First-principles data

An F atom (in C2F3; bonded to C; F-C 1.37 Å; one of 2 alike) of reacted hexafluorobutadiene (split into C2F3 (on N and Si), C2F2 (on N and Si) and F (on Si)) on pristine (0001) facet of β-phase Si3N4 (surface concentration Γ = 0.67 nm⁻²) was studied in HSE06 ΔSCF on r²SCAN+rVV10 geometries (remark: not checked against measurements; the surface is metastable, as it has a lower form; other products may be lower; less sure, as electrons probably drifted into a level that the hole pulls down), where its F 1s core-level shift vs. gas-phase C4F6 (F bonded to C, F–C bond length 1.31 Å) equals -2.66 eV. A nickel interstitial defect (Ni_{i}) in monoclinic ZrO2 (in the q = +2 charge state) was studied in r²SCAN + T-matrix (remark: not checked against measurements; the defect's scattering is probably a little low; a charged defect's resonance can depend on the cell's size; the host's anharmonic force constants fit less well than usual), where its lowest resonance frequency of phonon scattering from scattering phase shifts, sharp and broad resonances alike equals 4.4 THz. gaseous SiF2(OH)2 (name: difluorodihydroxysilane) was studied in G0W0@ωB97X-D3(BJ)//ωB97X-D3(BJ) (remark: not checked against measurements), where its ionization energy of occupied level 9, counted from the highest, degenerate levels grouped equals 20.8 eV, its ionization energy of occupied level 10, counted from the highest, degenerate levels grouped equals 32.7 eV and its ionization energy of occupied level 11, counted from the highest, degenerate levels grouped equals 37.8 eV. Within rev-vdW-DF2//r²SCAN+rVV10, the etch step (*NH)2(*O)Si(OH) + HF(g) + HF(g) → (*NH)(*O)SiF(OH) + *NH2 + HF(g) (HF breaking the Si-N back bond, with a second HF as the proton's relay) on amorphous Si2N2O terminated with 1.7 NH2, 3.4 OH and 3.4 NH groups per nm² (Si site with initial bond lengths Si-O 1.62, 1.66 Å and Si-N 1.70, 1.73 Å, breaking the 1.73 Å bond, 1.18 nm² cell) (remark: r2SCAN+rVV10 missed its lab check on barriers; a higher saddle may lie on the way; its edge-sharing tetrahedra may be unusually reactive; one patch of a glass that a learned potential made; one site of one small amorphous model; the surface is metastable, as it has a lower form) is found to have a reaction barrier measured from the adsorbed initial state of 0.85 eV, a ΔETS vs. isolated reactants of -0.82 eV and a reverse activation energy relative to the adsorbed products of 0.74 eV. Boron replacing silicon next to phosphorus replacing silicon (B_{Si}–P_{Si}) in zircon-type HfSiO4 (charge -1, spin 1/2, about C1 symmetry, nucleus: O with 1 P at 1.68 Å and 2 Hf at 2.11 to 2.14 Å, 1.68 Å from the atom with the most spin) was studied in hybrid DFT (HSE06) (remark: this charge is never the stable one), where its integrated p spin density inside the atomic PAW sphere equals 0.120 electrons. Within DFT (r2SCAN), an O vacancy near the interface of orthorhombic Hf0.5Zr0.5O2(100) on amorphous Al2O3 (within a-Al2O3, 2.3 Å beyond interface 1, first shell of 3 Al) (remark: one site in one model; a metastable level in HSE06; the same calculation in HSE06 missed its lab check) is found to have a trap energy above the o-Hf0.5Zr0.5O2 valence band maximum, +1/0 transition of 2.91 eV. Within DFT (r2SCAN), one H atom captured in an O vacancy in a-InGaMgO_x (In:Ga:Mg = 1:1:1) (H bound to a pair of In atoms at distances of 1.72 and 2.25 Å, q = -1, no O closer to H than the one at 2.53 Å) (remark: a learned potential made the glass; this method's wavenumbers just missed their lab check) is found to have a highest harmonic vibrational frequency of H of 1764 1/cm and a q_Bader(H) of -0.41 e. one adsorbed Cl atom on an Rh(111) substrate was studied in r²SCAN+rVV10 (remark: this method missed its lab check on barriers; the slab's magnetism may be an artefact), where its minimum activation energy for surface diffusion by hopping equals 0.159 eV. Within DFT (r2SCAN), an In atom (bonded to 5 O; 3.16 Å from the defect) at interstitial H (charge -1; as a hydroxyl; nearest metals Ga at 2.5 Å, Ga at 2.6 Å, In at 2.7 Å, In at 3.2 Å and Ga at 3.2 Å) in amorphous In-Ga mixed oxide with a molar In-to-Ga ratio of 1:2 (remark: not checked against measurements; a learned potential made the glass; metals trap two of the electrons, and in HSE06 such forms are almost never as stable as charge +1; without the cell's charged background, about 0.2 eV higher per unit of positive charge; with the core hole its sign may differ) is found to have an initial-state In 1s core-level shift (CLS) from the mean In binding energy in the defect-free film of 0.42 eV and an initial-state indium 1s core-electron binding energy minus that of the same atom without the defect of -0.01 eV. Within DFT (r2SCAN), Mn substituting for Al at the coincidence interface of RuAl(110) with O-terminated α-quartz SiO2(0001) (substituting for Al 0.7 Å from the interface plane, one solute atom per 1.26 nm², matched at 10:6 surface cells, rotated by 0°, SiO2 strained by 1.1% and -1%) (remark: not checked against measurements; an idealized interface, with no sites tried inside the SiO2; the partner has distorted; the host has moments that may be an artifact; the interface was relaxed in a higher electronic state) is found to have an E_seg vs. substitutional solute in bulk RuAl (E_seg < 0: segregation favored) of 0.04 eV. Within DFT (r2SCAN), a Zn atom (bonded to 4 O; 3.74 Å from the defect) at an O vacancy holding two H (charge 0; as two H on metals; the missing O was bonded to 3 In and 1 Zn; nearest metals In at 1.7 Å, Zn at 2.3 Å, In at 2.4 Å, In at 2.7 Å and In at 3.6 Å) in amorphous In-Zn oxide (In:Zn = 1:3) (remark: not checked against measurements; a learned potential made the glass; with the core hole its sign may differ) is found to have an initial-state Zn 1s core-level shift (CLS) from the mean Zn binding energy in the defect-free film of -0.23 eV and an initial-state zinc 1s core-electron binding energy minus that of the same atom without the defect of -0.12 eV. Within HISS, interstitial P in zinc-blende GaP in F-43m (net spin 0 μB at charge +1 and 1 μB at charge 0, in a metastable form at charge +1) (remark: such values missed their lab check) is found to have an energy released on relaxing charge state +1 from the equilibrium geometry of charge state 0 to its own of 0.29 eV, a Huang-Rhys parameter for charge state +1, from the relaxed geometry of charge state 0 of 29, an effective mode energy in charge state +1, one-dimensional +1/0 configuration coordinate of 9 meV, an energy released on relaxing charge state 0 from the equilibrium geometry of charge state +1 to its own of 0.32 eV, a Huang-Rhys parameter for charge state 0, from the relaxed geometry of charge state +1 of 21 and an effective mode energy in charge state 0, one-dimensional +1/0 configuration coordinate of 14 meV. The reaction O-B(OiPr)2* + H2O → O-B(OH)(OiPr)* + iPrOH (co-reactant's ligand exchange; following O-H* + B(OiPr)3 → O-B(OiPr)2* + iPrOH; the grafted B is bonded to one O of the surface) on α-cristobalite SiO2(101) with 4.9 single silanols per nm² (1.63 nm² cell) was studied in transition-state theory on rev-vdW-DF2//r²SCAN+rVV10 (remark: r2SCAN+rVV10 missed its lab check on barriers; the products lie above the transition state), where its lg(r/s⁻¹) per vacant site for reaction from the gas phase at 100 °C and 1 Torr equals -0.1, its lg(r/s⁻¹) per vacant site for reaction from the gas phase at 200 °C and 1 Torr equals 0.0, its lg(r/s⁻¹) per vacant site for reaction from the gas phase at 300 °C and 1 Torr equals 0.0, its lg(r/s⁻¹) per vacant site for reaction from the gas phase at 400 °C and 1 Torr equals 0.1, its common logarithm of the rate coefficient in s⁻¹ for reaction from the adsorbed state at T = 100 °C equals 4.1 and its common logarithm of the rate coefficient in s⁻¹ for reaction from the adsorbed state at T = 200 °C equals 5.6. Within RPBE, Ru at the Ir/β-Si3N4 coincidence phase boundary, (111) plane of Ir against (0001) plane of β-Si3N4 (Γ = 1/1.60 atoms/nm², 25:3 interface supercell, twisted by 30°, Si3N4 lattice strained 3.2% and 3.2%) (remark: the same calculation in r2SCAN missed its lab check; an idealized interface, with no sites tried inside the Si3N4; the fracture surfaces are metastable) is found to have a ΔW_sep per solute atom (Rice-Wang), solute on the Ir fracture surface, negative for embrittlement of -0.02 eV. Within HSE06 on r²SCAN geometries, an O atom (neighbours Ga at 1.85 Å (which has 4 O), Ga at 1.88 Å (3 O), In at 2.37 Å (6 O), In at 2.62 Å (6 O); 3.55 Å from the defect) at an O vacancy holding one H (charge 0; as H on metal; the missing O was bonded to 3 Ga; nearest metals Ga at 1.7 Å, Ga at 1.9 Å, Ga at 2.2 Å, Ga at 3.0 Å and Zn at 3.4 Å) in amorphous phase of InGaZnO4 (3 K/ps quench) (remark: a learned potential made the glass; this form is never the stable one in HSE06) is found to have a s-channel spin population in the atom's projector augmented-wave sphere of 0.006 electrons and a p component of the local spin magnetization in the PAW sphere of 0.057 electrons. Within PBEsol ΔSCF on HSE06 geometries, an In atom (bonded to 5 O at 2.07 to 2.25 Å; bonded to the added O; 0.6 Å into the amorphous InGaZn4O7 from the interface) at interstitial O (charge -2; 2.2 Å into the amorphous InGaZn4O7 from the interface) in a stack of bilayer of a-Al2O3 on top of a-InGaZn4O7 (remark: atoms' shifts narrowly missed their lab check; one small model of the interface; includes a wider rearrangement of the stack) is found to have a XPS binding-energy shift of In 3d from the same atom's defect-free value of -0.72 eV, an In 3d binding-energy shift excluding final-state screening, vs. the same atom with no defect of -0.78 eV and a final-state contribution to the In 3d core-level shift relative to the same atom without the defect of 0.06 eV.